compound, system, functional, remark, in-plane IR intensity per cell (x + y) [km/mol]
α-cristobalite SiO2(101) with 4.9 single silanols per nm², "band of the rock of CH3 bonded to N (mixed with the antisymmetric N-C stretch of CH3 bonded to N; bend of OH bonded to Si; the 2nd highest in wavenumber of 3 such; 10 modes per cell) at the reacting site after the step O-SiMe3* + Sn(NMe2)4 → O-Sn(NMe2)3* + SiMe3(NMe2) (earlier: SiMe3(NMe2) binds at O-H and loses NMe2 as HNMe2), 1.6 nm² cell", PBEsol, "not checked against measurements; the product may have lower forms; rough, from few k-points", 97